Calculated properties

Q: What does B2GP-PLYP-D3(BJ)//ωB97X-D3(BJ) give for the gas-phase dissociative ionization e⁻ + AlMe(PH3) → Al(PH3) + CH3⁺ + 2 e⁻ (remark: not checked against measurements)?
A: The thermodynamic energy threshold E_thr at 0 K is 12.56 eV.

Q: What does B2GP-PLYP-D3(BJ)//ωB97X-D3(BJ) give for the HfCl4⁺ + NH3 + 2e⁻ channel in electron ionization of gas-phase HfCl4(NH3) (remark: not checked against measurements)?
A: The thermodynamic energy threshold E_thr at 0 K is 12.41 eV.